Calculated properties

Q: What does r2SCAN+rVV10 give for the (10-11) face of Ag1 Bi3 (space group R-3m)?
A: The work function φ is 4.1 eV.

Q: What does PBEsol give for the (111) surface of Zr3NbN2 (space group Amm2)?
A: The surface energy is 2.4 J m-2.

Q: What does r²SCAN give for Co1 Fe5 Ni4 (space group P4/m)?
A: The atomic volume is 11 Å^3/atom.

Q: What does HSE06 give for As4 B2 Ge2 O13 (space group Pba2)?
A: The formation energy is -1.6 eV atom⁻¹.